Calculated properties

r2SCAN on r2SCAN+rVV10 geometries gives the reaction Si-H + HBr → Si-Br + H2 of one molecule with one Si-H bond in hydrogenated amorphous silicon nitride (a-SiN:H, 20 at.% H, Si44N62H26 supercell) (at one 1.48 Å bond picked as typical, with the attacked Si bonded to 2 H and 2 N, and the leaving H to 1 Si) (remark: barely checked against measurements; the glass is a bond-switching model; other bonds change too; probably about 0.2 eV too low, to judge by coupled cluster on molecules) a transition-state energy relative to the gas-phase molecule and pristine glass of 2.29 eV and an Ea (from the molecule's lowest state next to the bond) of 0.14 eV.